Calculated properties

compound	case	method	remark	result
regular Si-Si bond site near the interface in model 3 of the SiO2/Si(001) stack	site bonded to 1 O + 3 Si, 1.6 Å into Si from interface 1	hybrid DFT (HSE06)	one site in one model; this method missed its lab check	A_iso(29Si) of the atom with the highest spin population, q = +1 -271.7 MHz
interstitial C near the interface of SiO2 on the polar faces of 4H-SiC	0.9 Å into the amorphous SiO2 from interface 1, the Si face, (0001), of 4H-SiC against SiO2, bonded to 1 C + 1 O + 1 Si at charge +2, bonded to 1 C + 2 Si at charge -2	hybrid DFT (HSE06)	one site in one model; the defect moves or rebonds away from this site; this method missed its lab check	A_iso(29Si) of the atom with the highest spin population, q = -1 -594.4 MHz